Crystal, Space group, System, Method, Spin population summed over all Hf atoms [electrons], Spin population summed over all N atoms [electrons], Spin population summed over all O atoms [electrons]
monoclinic HfO2, P21/c, "interstitial N next to interstitial N, charge -1, spin 1/2, about Ci symmetry", DD-PBE0 on HSE06 geometries, 0.20, 0.71, 0.09